{"formula": "KBiS2", "sg": "R-3m", "case": "(11-20) surface, 12.3 Å film", "xc": "LAK", "E_vac − E_VBM [eV]": 4.63}
{"formula": "B1 PbS", "case": "(001) facet, 18.1 Å thick layer", "xc": "DFT (PBE)", "E_vac − E_VBM [eV]": 4.49, "observed": "PbS (Fm-3m): ionisation energy = 5 eV (photoemission threshold)"}
{"formula": "ordered In0.5Ga0.5As0.5Sb0.5", "sg": "R3m", "case": "(11-20) facet, 8.5 Å thick layer", "xc": "DFT-LDA", "E_vac − E_VBM [eV]": 4.94}
{"formula": "In3PAsSb", "sg": "Imm2", "case": "(010) facet, 4.4 Å thick layer", "xc": "PBEsol+D3(BJ)", "E_vac − E_VBM [eV]": 4.72}